Calculated properties

According to r2SCAN, Ru migration by the vacancy mechanism in Ag in Fm-3m (on Ag's site, paired with a vacancy of Ag) has a Bader charge on Ru at the saddle point of 0.14 e, a μ(Ru) at the transition state of 2.05 Bohr magnetons, a V$_{rel}$ (saddle point) of -4.6 Å^3 and a minimum Ru-Ag distance at the transition state of 2.68 Å. According to r2SCAN, Ru diffusing interstitially in RhSi in Pnma (cell setting with b < a < c) has a Bader charge of Ru in the lowest-energy configuration of -0.64 e, a μ(Ru) in the lowest-energy state of 0 Bohr magnetons, a relaxation volume Ω$_{rel}$ of the lowest-energy state of 19.8 Å^3, a nearest ruthenium-silicon separation in the lowest-energy state of 2.38 Å and a nearest ruthenium-rhodium separation in the lowest-energy state of 2.61 Å.